When N substituting for S (next to 3 Nb) in NbMoS4 in P-6m2 (under +3% of biaxial strain in the (0001) plane, 25% N) is calculated with SCAN, the density of states within about 0.4 eV of the Fermi level is 0.112 states/eV per atom.